Relaxed structures from a DFT study of interstitial H near the interface of SiO2 on Si0.5Ge0.5(001) strained to Si

They can include metastable forms and reference structures, such as a clean host or a free molecule. Learned potentials proposed many of the starting structures, and made any amorphous part.

A periodic cell (Ge88H13O138Si178, charge +1), relaxed in HSE06:
417
Lattice="10.8886 10.8886 0 -10.8886 10.8886 0 0.5626 0.159 30.5215" pbc="T T T"
O -8.026 8.151 0.144
O -2.518 2.663 0.264
O -2.519 13.551 0.263
Si 1.615 6.999 0.636
Si -6.952 9.306 0.63
Si -6.475 15.022 0.628
Si 4.4 15.041 0.624
Si 1.698 17.959 0.59
Si -1.763 9.101 0.738
Si 4.007 9.386 0.672
Si -9.567 12.092 0.702
Si 1.314 12.106 0.696
Si -1.741 19.99 0.745
Si -3.387 7.326 0.772
Si -3.605 12.416 0.762
Si 7.286 12.421 0.773
Si -1.446 14.662 0.841
Si -3.369 18.217 0.762
Si -1.445 3.767 0.854
Si 2.834 5.384 1.891
Ge -5.268 8.212 1.944
Si 2.815 16.287 1.876
Si -2.576 5.481 2.012
Ge 0.117 8.245 1.981
Ge 5.636 8.185 1.953
Si -8.081 10.853 2.012
Si 2.787 10.874 2.03
Ge 5.711 13.674 2.04
Si -2.574 16.369 2.014
Ge 0.134 19.103 1.963
Si -2.605 10.814 2.123
Si 8.291 10.813 2.121
Ge -5.18 13.655 2.051
Ge 0.118 2.612 2.166
Ge 0.115 13.512 2.165
Ge -6.68 6.761 3.319
Ge 4.199 6.769 3.337
Si 1.532 4.066 3.393
Ge -1.179 6.775 3.444
Si -9.401 9.531 3.43
Ge -6.682 12.259 3.367
Ge 4.223 12.274 3.371
Si 1.544 14.962 3.383
Ge -1.173 17.671 3.436
Si -3.877 4.143 3.472
Si -4.009 9.541 3.477
Si 1.493 9.532 3.45
Si 6.883 9.551 3.48
Si -3.878 15.028 3.465
Ge 9.63 12.149 3.566
Ge -1.262 12.154 3.557
Si -8.016 8.165 4.754
Si -2.588 8.189 4.8
Si 2.871 8.168 4.776
Si -8.004 13.643 4.798
Si 2.879 13.648 4.797
Ge -5.323 16.309 4.836
Ge 0.182 16.27 4.846
Ge 5.56 16.316 4.833
Si -2.586 19.071 4.796
Si -2.572 2.756 4.856
Ge 0.182 5.383 4.854
Ge 0.143 10.807 4.931
Ge -5.353 10.887 4.867
Ge 5.537 10.889 4.872
Si -2.574 13.645 4.857
Ge 0.152 21.684 4.928
Ge -3.913 6.811 6.229
Ge 1.567 6.795 6.233
Si -6.733 9.507 6.215
Si 4.16 9.512 6.226
Ge -9.341 12.256 6.231
Ge -3.926 12.268 6.25
Ge 1.551 12.258 6.233
Si -6.698 14.97 6.235
Si -1.224 14.951 6.248
Si 4.194 14.97 6.234
Ge -3.912 17.703 6.23
Ge 1.572 17.685 6.22
Si -1.226 4.06 6.253
Si -1.279 9.482 6.272
Ge 6.967 12.27 6.254
Si -1.28 20.37 6.269
Si -2.578 5.4 7.624
Ge -5.317 8.207 7.631
Ge 0.142 8.162 7.641
Ge 5.574 8.205 7.636
Si -8.04 10.845 7.633
Si 2.846 10.847 7.64
Si -2.578 16.287 7.622
Ge 0.143 19.046 7.634
Ge 0.154 2.734 7.664
Si 2.879 5.412 7.659
Si -2.595 10.859 7.652
Si 8.296 10.856 7.652
Ge 0.151 13.624 7.663
Ge -5.307 13.655 7.651
Ge 5.581 13.655 7.652
Si 2.877 16.302 7.653
Ge -1.241 6.764 9.039
Si -3.94 9.538 9.049
Si 1.511 9.516 9.041
Ge -6.706 12.246 9.018
Ge 4.184 12.247 9.022
Si -3.901 14.973 9.05
Si 1.547 14.958 9.049
Ge -1.239 17.652 9.036
Si 1.511 20.404 9.035
Si 1.547 4.068 9.052
Ge 4.205 6.808 9.072
Si 6.951 9.539 9.052
Ge -1.256 12.237 9.072
Ge 9.633 12.236 9.073
Si 6.987 14.973 9.05
Ge 4.205 17.697 9.066
Si -2.594 8.166 10.4
Si 8.296 8.164 10.4
Ge -5.328 10.891 10.447
Ge 5.56 10.89 10.449
Ge 0.154 5.381 10.454
Si 2.846 8.206 10.46
Ge 0.142 10.837 10.47
Si -8.004 13.628 10.451
Si -2.591 13.641 10.478
Si 2.882 13.629 10.451
Si 8.298 13.642 10.477
Ge -5.273 16.301 10.468
Ge 0.153 16.269 10.452
Ge 5.615 16.303 10.466
Si 2.846 19.095 10.456
Ge 0.145 21.724 10.469
Si -1.291 9.482 11.811
Si 9.6 9.48 11.809
Si -6.724 9.577 11.847
Si 4.164 9.576 11.849
Si -1.228 4.07 11.875
Si 4.225 4.07 11.858
Ge -3.88 6.807 11.873
Ge 1.542 6.773 11.859
Ge -9.324 12.234 11.854
Ge 1.563 12.234 11.854
Ge -3.974 12.287 11.886
Ge 6.915 12.288 11.885
Si -1.228 14.958 11.875
Si 4.224 14.961 11.855
Ge -3.879 17.695 11.874
Ge 1.542 17.661 11.855
Ge 0.066 8.119 13.212
Ge -5.314 8.244 13.19
Ge 5.574 8.241 13.191
Si -2.659 10.8 13.177
Si 8.231 10.799 13.174
Ge 0.067 19.006 13.212
Ge 0.176 2.723 13.251
Si -2.541 5.413 13.289
Si 2.921 5.404 13.259
Si -8.019 10.884 13.326
Si 2.869 10.885 13.326
Ge 0.175 13.61 13.251
Si -2.542 16.299 13.29
Si 2.921 16.293 13.257
Ge -5.337 13.682 13.378
Ge 5.552 13.684 13.373
Ge -1.278 12.136 14.505
Ge 9.612 12.136 14.501
Si 1.593 4.062 14.64
Ge 4.263 6.851 14.628
Si 1.463 9.445 14.555
Si 1.593 14.949 14.637
Ge 4.264 17.741 14.625
Si 1.464 20.333 14.553
Si -3.978 9.535 14.658
Si 6.912 9.534 14.654
Si -3.869 15.033 14.737
Si 7.019 15.034 14.732
Ge -1.249 6.782 14.763
Ge -6.723 12.281 14.833
Ge 4.167 12.283 14.828
Ge -1.248 17.667 14.763
Si 0.055 10.723 15.865
Si 0.055 21.611 15.86
Si 2.801 8.17 15.973
Si -2.515 13.544 15.958
Si 8.374 13.546 15.951
Si 2.802 19.057 15.972
Ge 0.252 5.381 16.073
Ge -5.065 5.718 16.114
Ge 5.821 5.715 16.118
Si -2.635 8.239 16.078
Si 8.251 8.236 16.075
Ge 0.25 16.262 16.072
Si 3.01 2.994 16.221
Ge -5.268 10.875 16.176
Ge 5.625 10.879 16.168
Si 3.012 13.882 16.218
O 1.084 0.882 16.58
O 1.086 11.77 16.582
Si -0.808 3.611 17.223
Si -0.806 14.493 17.23
Si 4.235 15.491 17.348
Si 4.231 4.603 17.354
Si 1.83 6.578 17.39
Si -6.904 9.594 17.368
Si 3.985 9.604 17.359
Si -1.453 9.754 17.36
Si 9.434 9.752 17.352
Si -3.572 12.054 17.413
Si 7.32 12.055 17.406
Si 1.831 17.459 17.381
Si 0.799 2.006 17.712
O 2.29 2.659 17.709
Si 0.807 12.891 17.718
O 2.296 13.548 17.707
Ge -3.942 7.183 17.778
Ge 6.943 7.185 17.778
O 3.071 5.637 17.902
O -2.468 10.936 17.9
O 8.42 10.935 17.894
O 3.074 16.524 17.898
H -7.817 10.555 18.045
H 3.075 10.566 18.037
H -1.24 4.016 18.571
O -5.868 14.859 18.628
H -1.238 14.904 18.577
O 5.027 14.86 18.62
O 1.11 7.207 18.706
O -0.89 8.955 18.678
O -4.076 12.904 18.71
O 6.818 12.906 18.704
O 1.106 18.087 18.693
O -0.892 19.837 18.666
Si -5.545 8.552 18.908
Si 5.339 8.56 18.898
O 0.318 1.228 19.044
O 0.343 12.107 19.054
O -3.33 4.479 19.41
Si -0.243 7.677 19.442
Si -4.559 14.295 19.377
Si 6.335 14.297 19.371
O -3.336 15.367 19.411
Si -0.246 18.558 19.428
O -1.281 6.422 19.48
O -1.287 17.305 19.471
Si -2.861 6.027 19.65
O -4.957 9.857 19.733
O 5.935 9.857 19.733
Si -2.866 16.915 19.65
O -6.095 7.529 20.074
O 4.766 7.541 20.056
Si 0.045 1.256 20.63
Si 0.06 12.142 20.638
O 0.174 8.165 20.927
O -5.025 14.004 20.88
O 5.866 14.002 20.872
O 0.175 19.045 20.91
O -1.527 12.083 21.007
O 9.35 12.093 21.012
O 0.689 2.624 21.163
O -3.137 6.324 21.233
Si -5.232 10.422 21.23
Si 5.65 10.423 21.227
O -10.175 10.795 21.241
O 0.693 13.514 21.171
O -3.136 17.21 21.237
O 0.728 10.797 21.265
O -6.219 11.693 21.3
O 4.661 11.692 21.29
O -7.612 13.873 21.517
O 3.279 13.88 21.513
Si -6.287 7.688 21.678
Si 4.584 7.69 21.66
Si -6.156 13.247 21.74
Si 4.733 13.248 21.73
O -3.822 10.899 21.827
O 7.054 10.906 21.834
O 1.618 4.981 21.909
Si 0.068 9.457 21.892
O 1.614 15.876 21.912
Si 0.057 20.341 21.865
O 3.062 7.288 22.019
O 3.079 18.171 22.025
Si 1.799 3.36 22.061
O -5.935 9.223 22.069
O 4.948 9.22 22.064
O 9.364 9.72 22.109
Si 8.608 11.148 22.109
Si -2.274 11.156 22.115
Si 1.804 14.256 22.064
O -1.508 9.733 22.152
O -5.313 6.725 22.528
O 5.551 6.707 22.492
Si -3.823 6.131 22.689
Si -3.847 17.012 22.68
Si 2.344 6.091 22.828
Si 2.349 16.981 22.834
O -3.876 4.578 23.16
O -3.891 15.46 23.156
O 0.799 9.174 23.298
O -5.668 13.441 23.274
O 5.233 13.435 23.26
O 0.783 20.062 23.27
O 1.531 2.836 23.561
O 3.486 5.284 23.64
O 8.745 11.828 23.56
O -2.156 11.868 23.552
O 1.545 13.727 23.565
O 3.485 16.151 23.631
O -3.057 6.974 23.845
O 1.337 6.699 23.928
O 1.347 17.601 23.932
O -3.128 17.857 23.861
Si -4.675 14.407 24.11
Si 6.223 14.402 24.1
H 1.985 3.24 24.303
H 1.99 14.143 24.307
Si 0.714 8.079 24.474
Si 0.684 18.975 24.452
O -0.842 18.669 24.806
O -0.798 7.8 24.889
O 7.221 13.453 24.942
Si -2.797 12.109 25.001
Si 8.094 12.096 25
O -3.679 13.464 24.961
Si 3.923 5.123 25.169
Si -2.256 7.239 25.221
O 5.351 15.247 25.171
O -5.542 15.268 25.178
Si 3.937 16.01 25.161
Si -2.279 18.118 25.208
O -3.696 10.817 25.432
O 7.178 10.812 25.435
O 2.75 4.204 25.814
O 1.516 8.611 25.768
O 2.762 15.097 25.818
O 4.061 17.457 25.848
O 1.406 19.544 25.759
O 4.024 6.566 25.891
O -2.135 5.829 26.025
O -1.56 12.335 26.018
O 9.319 12.323 26.029
O -2.138 16.717 26.026
O -2.939 8.372 26.162
O 7.935 8.363 26.163
O -5.449 8.837 26.212
O 5.422 8.831 26.241
Si -4.007 9.563 26.416
Si 6.879 9.559 26.418
H -8.037 10.63 26.401
H 2.924 10.595 26.458
O 0.778 2.662 26.665
O 0.79 13.553 26.656
Si -6.333 7.669 26.923
Si -8.724 9.452 26.938
Si 4.572 7.645 26.951
Si 2.193 9.433 26.969
Si -0.72 2.224 27.141
Si 2.05 3.545 27.109
Si -0.707 13.119 27.13
Si 2.058 14.442 27.111
O -1.499 3.613 27.484
Si -1.899 5.188 27.488
O -1.486 14.503 27.482
Si -1.877 16.081 27.488
O -7.627 8.407 27.558
O 3.293 8.395 27.69
O -7.735 13.511 27.833
O 3.155 13.504 27.834
O -3.972 10.175 27.923
O 6.91 10.172 27.926
O -5.558 15.044 27.93
O 5.315 15.061 27.921
O -5.459 6.853 28.028
O 1.636 4.752 28.092
O 5.435 6.836 28.06
O 1.106 9.914 28.064
O 1.64 15.635 28.101
O 1.093 20.833 28.052
O -0.683 6.027 28.196
O -0.667 16.923 28.188
O -3.263 5.361 28.327
O -0.511 12.056 28.35
O -5.485 12.351 28.28
O 5.413 12.365 28.267
O -3.245 16.246 28.332
O 10.359 12.065 28.37
Si -6.295 13.721 28.525
Si 4.594 13.736 28.52
Si -4.822 16.326 28.608
Si 6.043 16.355 28.596
Si 0.586 5.501 29.05
Si -4.714 11.118 29.004
Si 6.187 11.142 28.992
Si 0.138 10.752 29.064
Si 11.024 10.753 29.068
Si 0.606 16.413 29.059
H 3.372 8.361 29.484
O -0.968 9.737 29.683
O 9.913 9.739 29.688
O 1.426 6.691 29.781
O -5.774 10.216 29.833
O 5.105 10.235 29.819
O 1.437 17.591 29.785
H -3.104 7.243 29.863
H -3.12 18.141 29.859
O -3.621 11.792 29.977
O 7.263 11.791 29.988
O 0.028 4.47 30.139
O -6.475 14.05 30.102
O 4.424 14.047 30.1
O 0.018 15.367 30.127
H 2.481 2.243 30.224
H 2.5 13.13 30.223
O -5.095 16.264 30.21
O 5.779 16.277 30.2
O -9.939 11.204 30.385
O 0.973 11.197 30.368
O 3.4 8.328 30.48

A periodic cell (Ge88H13O138Si178, net moment 1 μB), relaxed in HSE06:
417
Lattice="10.8886 10.8886 0 -10.8886 10.8886 0 0.5626 0.159 30.5215" pbc="T T T"
O 2.829 8.241 0.114
O -8.021 8.151 0.152
O -2.527 2.676 0.288
O -2.508 13.546 0.268
Si -6.949 9.31 0.639
Si 3.941 9.346 0.619
Si 4.392 15.028 0.632
Si 1.703 17.958 0.596
Si -1.724 9.058 0.729
Si -9.555 12.101 0.706
Si 1.317 12.106 0.708
Si -6.437 15.046 0.667
Si -3.381 7.319 0.773
Si -3.585 12.402 0.765
Si 7.285 12.422 0.781
Si -3.378 18.231 0.779
Si -1.742 19.996 0.755
Si -1.453 3.788 0.853
Si -1.445 14.665 0.85
Si 2.832 5.429 1.884
Ge -5.26 8.211 1.945
Ge 5.622 8.234 1.935
Si 2.812 16.281 1.885
Si -2.581 5.485 2.035
Ge 0.112 8.188 2.013
Si -8.078 10.857 2.021
Si 2.808 10.869 2.013
Si -2.577 16.375 2.016
Ge 0.138 19.107 1.965
Si -2.574 10.786 2.111
Si 8.296 10.821 2.13
Ge -5.149 13.644 2.062
Ge 5.703 13.666 2.052
Ge 0.126 2.635 2.151
Ge 0.116 13.514 2.171
Ge -6.677 6.762 3.319
Ge 4.217 6.787 3.318
Si 1.538 4.095 3.371
Si -9.398 9.534 3.435
Si 1.506 9.519 3.42
Ge -6.677 12.271 3.369
Ge 4.206 12.271 3.373
Si 1.54 14.961 3.394
Ge -1.173 17.674 3.438
Si -3.885 4.141 3.477
Ge -1.207 6.791 3.476
Si -3.999 9.541 3.475
Si 6.885 9.552 3.478
Si -3.866 15.028 3.477
Ge -1.257 12.144 3.556
Ge 9.64 12.168 3.556
Si -8.013 8.166 4.756
Si -2.612 8.189 4.831
Si 2.882 8.173 4.765
Si 2.878 13.646 4.806
Si -8.007 13.665 4.786
Ge -5.325 16.32 4.825
Ge 0.18 16.275 4.85
Ge 5.555 16.315 4.84
Si -2.585 19.078 4.797
Si -2.57 2.76 4.858
Ge 0.175 5.388 4.851
Ge 0.152 10.787 4.918
Ge -5.349 10.891 4.863
Ge 5.537 10.893 4.868
Si -2.563 13.64 4.861
Ge 0.152 21.695 4.924
Ge -3.932 6.809 6.25
Ge 1.572 6.8 6.22
Si -6.729 9.51 6.214
Si 4.161 9.515 6.223
Ge 1.546 12.25 6.231
Ge -9.337 12.268 6.223
Ge -3.923 12.269 6.25
Si -6.694 14.979 6.229
Si 4.189 14.971 6.24
Ge -3.91 17.702 6.225
Ge 1.573 17.688 6.222
Si -1.223 4.064 6.255
Si -1.278 9.483 6.274
Ge 6.967 12.271 6.25
Si -1.219 14.95 6.253
Si -1.277 20.378 6.266
Si -2.58 5.4 7.628
Ge -5.329 8.21 7.644
Ge 0.146 8.16 7.637
Ge 5.576 8.207 7.632
Si 2.849 10.847 7.639
Si -8.039 10.852 7.627
Ge -5.307 13.659 7.645
Si -2.577 16.289 7.621
Ge 0.145 19.053 7.631
Ge 0.154 2.736 7.664
Si 2.878 5.417 7.653
Si -2.593 10.861 7.654
Si 8.295 10.859 7.652
Ge 0.155 13.621 7.665
Ge 5.584 13.657 7.651
Si 2.874 16.303 7.658
Si 1.549 4.071 9.049
Ge -1.239 6.766 9.037
Si 1.512 9.516 9.039
Si 6.951 9.538 9.05
Ge -6.704 12.25 9.015
Ge 4.185 12.249 9.02
Si -3.901 14.975 9.047
Ge -1.238 17.656 9.032
Si 1.513 20.409 9.032
Ge 4.206 6.812 9.067
Si -3.939 9.539 9.05
Ge -1.257 12.24 9.075
Ge 9.633 12.238 9.072
Si 1.547 14.958 9.053
Si 6.987 14.973 9.053
Ge 4.196 17.699 9.076
Si -2.593 8.166 10.4
Si 8.297 8.165 10.399
Ge -5.329 10.894 10.446
Ge 5.561 10.89 10.447
Si -8.004 13.63 10.449
Ge 0.154 5.382 10.452
Si 2.847 8.207 10.458
Ge 0.143 10.836 10.468
Si -2.592 13.644 10.478
Si 2.885 13.63 10.452
Si 8.298 13.641 10.479
Ge -5.274 16.303 10.464
Ge 0.152 16.271 10.451
Ge 5.613 16.303 10.467
Si 2.84 19.099 10.461
Ge 0.144 21.725 10.467
Si -1.29 9.483 11.81
Si 9.6 9.481 11.81
Si -6.725 9.579 11.846
Si 4.165 9.577 11.848
Si -1.228 4.071 11.874
Si 4.225 4.072 11.855
Ge -3.881 6.807 11.872
Ge 1.543 6.774 11.856
Ge -9.324 12.235 11.851
Ge 1.564 12.234 11.852
Ge -3.975 12.289 11.885
Ge 6.915 12.286 11.886
Si -1.23 14.961 11.875
Si 4.224 14.961 11.857
Ge -3.88 17.695 11.871
Ge 1.538 17.663 11.858
Ge 0.176 2.722 13.248
Ge 0.066 8.119 13.211
Ge -5.316 8.243 13.189
Ge 5.575 8.242 13.189
Si -2.659 10.801 13.175
Si 8.231 10.798 13.177
Ge 0.175 13.611 13.248
Ge 0.063 19.007 13.216
Si -2.542 5.413 13.287
Si 2.921 5.405 13.257
Si -8.02 10.886 13.325
Si 2.869 10.885 13.325
Si -2.543 16.301 13.289
Si 2.919 16.294 13.257
Ge -5.337 13.684 13.375
Ge 5.552 13.683 13.374
Ge -1.277 12.137 14.503
Ge 9.613 12.136 14.503
Si 1.593 4.061 14.636
Ge 4.264 6.853 14.625
Si 1.463 9.446 14.553
Si 1.592 14.948 14.637
Ge 4.262 17.742 14.624
Si 1.463 20.335 14.554
Si -3.979 9.535 14.655
Si 6.911 9.532 14.655
Si -3.87 15.034 14.736
Si 7.019 15.033 14.732
Ge -1.249 6.781 14.76
Ge -6.723 12.283 14.828
Ge 4.166 12.284 14.828
Ge -1.252 17.668 14.765
Si 0.053 10.723 15.862
Si 0.053 21.611 15.864
Si 2.802 8.171 15.971
Si -2.516 13.545 15.955
Si 8.374 13.545 15.953
Si 2.8 19.058 15.972
Ge 0.251 5.379 16.069
Ge -5.068 5.715 16.112
Ge 5.822 5.718 16.117
Si -2.639 8.237 16.075
Si 8.246 8.234 16.081
Ge 0.248 16.262 16.071
Si 3.01 2.994 16.216
Ge -5.267 10.877 16.171
Ge 5.623 10.879 16.168
Si 3.009 13.882 16.218
O 1.083 0.876 16.591
O 1.082 11.768 16.587
Si -0.808 3.609 17.223
Si -0.809 14.494 17.23
Si 4.232 4.602 17.347
Si 4.232 15.491 17.348
Si 1.831 6.574 17.382
Si -6.904 9.598 17.363
Si 3.984 9.604 17.359
Si 9.431 9.75 17.354
Si -1.456 9.751 17.354
Si -3.572 12.053 17.409
Si 7.318 12.054 17.406
Si 1.828 17.46 17.381
Si 0.802 2.008 17.716
O 2.292 2.661 17.705
Si 0.803 12.891 17.72
O 2.292 13.547 17.708
Ge -3.945 7.179 17.775
Ge 6.938 7.182 17.788
O 3.071 5.635 17.897
O -2.469 10.935 17.897
O 8.419 10.935 17.896
O 3.071 16.524 17.897
H -7.814 10.558 18.044
H 3.073 10.567 18.034
H -1.24 4.016 18.571
O -5.868 14.857 18.62
H -1.243 14.904 18.576
O 5.022 14.859 18.622
O 1.106 7.201 18.695
O -0.893 8.949 18.669
O -4.075 12.903 18.707
O 6.812 12.904 18.703
O 1.1 18.084 18.694
O -0.896 19.835 18.669
Si -5.548 8.55 18.898
Si 5.332 8.559 18.902
O 0.33 1.241 19.056
O 0.337 12.112 19.057
O -3.336 4.476 19.41
Si -0.247 7.668 19.431
Si -4.564 14.291 19.376
Si 6.329 14.293 19.372
O -3.341 15.364 19.421
Si -0.251 18.555 19.431
O -1.285 6.414 19.467
O -1.292 17.303 19.477
Si -2.865 6.023 19.648
O -4.949 9.844 19.732
O 5.933 9.851 19.739
Si -2.87 16.91 19.663
O -6.119 7.529 20.055
O 4.748 7.542 20.055
Si 0.047 1.254 20.64
Si 0.054 12.134 20.642
O 0.171 8.15 20.915
O -5.041 13.993 20.873
O 5.86 13.998 20.873
O 0.172 19.043 20.911
O -1.534 12.079 21.006
O 9.348 12.08 21.003
O 0.68 2.617 21.197
O -3.132 6.322 21.233
Si -5.236 10.409 21.226
Si 5.651 10.413 21.236
O -10.173 10.79 21.242
O 0.692 13.499 21.185
O 0.716 10.783 21.256
O -6.23 11.675 21.283
O 4.666 11.686 21.3
O -3.132 17.2 21.252
O -7.621 13.855 21.531
O 3.278 13.868 21.526
Si -6.301 7.675 21.661
Si 4.574 7.682 21.663
Si -6.163 13.227 21.737
Si 4.736 13.241 21.741
O -3.833 10.9 21.83
O 7.057 10.892 21.841
O 1.615 4.971 21.934
Si 0.055 9.44 21.88
O 1.611 15.86 21.925
Si 0.06 20.336 21.871
O 3.055 7.277 22.027
O 3.068 18.155 22.017
Si 1.798 3.352 22.089
O -5.938 9.206 22.061
O 4.944 9.211 22.067
O -1.526 9.712 22.117
O 9.37 9.719 22.123
Si -2.28 11.142 22.11
Si 8.61 11.145 22.113
Si 1.803 14.242 22.08
O -5.331 6.695 22.491
O 5.544 6.693 22.48
Si -3.837 6.125 22.681
Si -3.858 17 22.691
Si 2.351 16.967 22.842
Si 2.347 6.082 22.851
O -3.874 4.572 23.153
O -3.909 15.446 23.156
O 0.775 9.156 23.286
O -5.656 13.4 23.264
O 5.242 13.43 23.267
O 0.798 20.053 23.268
O 1.54 2.826 23.59
O 3.493 5.267 23.647
O -2.139 11.833 23.552
O 8.755 11.846 23.552
O 1.545 13.712 23.578
O 3.488 16.14 23.639
O -3.113 6.985 23.847
O 1.346 6.699 23.95
O 1.36 17.594 23.943
O -3.158 17.845 23.881
Si -4.677 14.376 24.107
Si 6.232 14.4 24.105
H 1.972 3.247 24.338
H 1.989 14.123 24.324
Si 0.679 18.964 24.449
Si 0.687 8.074 24.476
O -0.833 7.764 24.843
O -0.851 18.642 24.755
O -3.658 13.446 24.942
O 7.235 13.458 24.945
Si -2.782 12.09 25
Si 8.119 12.106 25.002
Si 3.939 5.115 25.179
Si -2.289 7.233 25.216
O -5.557 15.201 25.184
O 5.36 15.249 25.172
Si 3.939 16 25.172
Si -2.281 18.11 25.212
O -3.696 10.808 25.426
O 7.22 10.816 25.438
O 2.739 4.246 25.842
O 1.434 8.641 25.772
O 2.771 15.081 25.829
O 1.369 19.538 25.771
O 4.115 6.559 25.861
O 4.055 17.453 25.85
O -2.186 5.817 26.01
O -1.55 12.318 26.018
O 9.355 12.345 26.014
O -2.129 16.71 26.027
O -2.947 8.372 26.169
O 7.982 8.374 26.172
O -5.457 8.835 26.213
O 5.47 8.839 26.224
Si -4.016 9.564 26.421
Si 6.914 9.565 26.428
H -8.062 10.627 26.372
H 2.904 10.597 26.405
O 0.78 2.705 26.702
O 0.798 13.539 26.658
Si -6.349 7.672 26.925
Si 4.61 7.656 26.938
Si -8.746 9.457 26.933
Si 2.203 9.431 26.951
Si -0.698 13.1 27.136
Si 2.068 14.417 27.123
Si -0.718 2.247 27.152
Si 2.035 3.615 27.151
O -1.526 3.621 27.482
Si -1.942 5.192 27.481
O -7.645 8.415 27.548
O -1.474 14.49 27.474
Si -1.856 16.07 27.489
O 3.3 8.377 27.572
O 3.159 13.467 27.837
O -3.995 10.195 27.919
O 6.943 10.186 27.93
O -7.746 13.592 27.884
O 5.266 15.073 27.923
O -5.488 6.862 28.041
O 5.52 6.856 28.028
O -5.532 15.068 27.955
O 1.084 20.851 28.05
O 1.584 4.831 28.101
O 1.14 9.937 28.064
O 1.664 15.607 28.124
O -0.753 6.063 28.182
O -0.629 16.91 28.165
O -3.307 5.352 28.318
O -5.514 12.371 28.299
O 5.448 12.379 28.261
O -0.509 12.04 28.355
O 10.349 12.078 28.374
O -3.205 16.239 28.351
Si 4.594 13.722 28.526
Si -6.291 13.763 28.558
Si -4.784 16.35 28.629
Si 6.006 16.356 28.602
Si -4.73 11.138 29.01
Si 6.201 11.144 29.001
Si 0.517 5.573 29.058
Si 0.161 10.739 29.07
Si 11.019 10.77 29.074
Si 0.625 16.402 29.062
H 3.588 6.205 29.454
O -0.943 9.713 29.68
O 9.919 9.75 29.698
O 1.268 6.784 29.834
O -5.779 10.225 29.84
O 5.126 10.26 29.827
O 1.455 17.584 29.785
H -3.119 7.215 29.872
H -3.094 18.154 29.868
O -3.626 11.803 29.976
O 7.288 11.806 29.983
O -0.034 4.489 30.105
O 4.427 14.03 30.107
O -6.453 14.081 30.136
O 0.015 15.376 30.135
H 2.518 2.239 30.232
H 2.477 13.146 30.232
O -5.017 16.26 30.24
O 5.754 16.275 30.206
O -9.931 11.223 30.381
O 0.953 11.212 30.39
Si 2.788 6.883 30.489
